Computed values

Crystal & Symmetry & Functional & Result \\
\hline
monoclinic Sc$_3$Ru$_2$Si$_4$ & C2/m, No. 12 & DFT-r2SCAN & shear modulus 74.2 GPa; Young's modulus 188 GPa; Poisson ratio 0.27; density 5.02 g/cm³; hydrostatic bulk modulus 132 GPa; universal anisotropy index 0.43 \\
rhombohedral YCrO$_3$ & R$\bar{3}$c, No. 167 & r2SCAN+U & mean electron effective mass 1.20 m_e \\
cubic Ba$_2$PdAmO$_6$ & Fm$\bar{3}$m, No. 225 & DFT-r2SCAN & volume 14.6 Å³/atom \\
Sr2SbCl & I41/amd & r2SCAN+rVV10 & hole mass (in the ab plane) 0.41 m_e; hole mass (along c) 0.42 m_e \\